Calculated properties

When a vacuum-separated ZrO₂ (111) slab containing 5 cation layers and constructed from the monoclinic structure (space group P21/c) (with 1 × (3 O → 2 N) substitution on each surface per 49 Å² cell) is calculated with r2SCAN on r2SCAN+rVV10 geometries (remark: not checked against measurements), the surface energy per unit area (mean of both faces, relative to the crystal and free NH3 and H2O at 0 K) is 2.99 J/m^2, the energy measured from bulk monoclinic (P21/c) and reservoirs of free NH₃ and H₂O at 0 K is 922.3 meV per cation, the reaction energy per 3 O replaced by 2 N in the bare film, consuming NH₃ and releasing H₂O (negative if favorable) is 5.089 eV and the magnitude of the vacuum-level step across the film is 0.00 eV.

We ran LDA on r2SCAN+rVV10 geometries on an isolated slab with 5 metal-atom layers built from bulk P42/nmc Hf₀.₅Zr₀.₅O₂ in the (101) orientation (indices for lattice parameters 3.6, 3.6 and 5.2 Å, cation planes alternately Hf and Zr, ε_biaxial = -3%, pristine surfaces) (remark: not checked against measurements) and found that its surface energy per unit area (mean of both faces, relative to the equally strained crystal) is 1.16 J/m^2, its excess energy over the strain-free bulk monoclinic polymorph (P21/c) is 427.0 meV per cation, its relative energy of the identically strained bulk counterpart (unstrained monoclinic P21/c bulk taken as zero) is 119.7 meV per cation and its E_vac(P+ face) − E_vac(P− face) is -0.52 eV.

We ran PBEsol on r2SCAN+rVV10 geometries on a free-standing θ-Al₂O₃(2̄01) slab (C2/m) with 8 cation layers (clean slab, indexed to a 11.8 × 2.9 × 5.6 Å bulk cell) (remark: not checked against measurements) and found that its surface energy per unit area (mean of both faces) is 1.30 J/m^2, its energy relative to the bulk α (corundum, R-3c) phase is 302.7 meV per cation, its energy of the crystal that it was cut from relative to the bulk α (corundum, R-3c) phase is 94.7 meV per cation and its magnitude of the vacuum-level step across the film is 0.00 eV.

When a freestanding (010)-oriented HfO₂ thin film 6 cation layers thick, cut from the ferroelectric orthorhombic Pca2_1 phase (polar axis along c, clean surfaces) is calculated with HSE06 on r2SCAN+rVV10 geometries (remark: not checked against measurements), the surface energy per unit area (mean of both faces) is 1.93 J/m^2, the energy difference E − Em (m: bulk monoclinic P21/c phase) is 600.4 meV per cation, the E_rel of the parent crystal (reference: bulk monoclinic P21/c) is 72.4 meV per cation and the magnitude of the vacuum-level step across the film is 0.00 eV.

We ran HSE06 on r2SCAN+rVV10 geometries on a free-standing slab model of the anatase (I41/amd) TiO₂ (101) surface containing 4 cation layers (biaxially strained by +2%, no adsorbates) (remark: not checked against measurements) and found that its surface energy per unit area (mean of both faces, relative to the equally strained crystal) is 0.64 J/m^2 and its magnitude of the vacuum-level step across the film is 0.00 eV.

We ran r2SCAN+rVV10//rev-vdW-DF2 on the (111) face of IrSi (Pnma, No. 62) (outer planes as cut: Ir/Ir/Si/Ir at depths of 0.0/0.2/1.1/1.3 Å, axes: 5.6 × 3.3 × 6.3 Å) (remark: not checked against measurements) and found that its surface energy per unit area (at mid-range chemical potentials) is 2.64 J/m^2.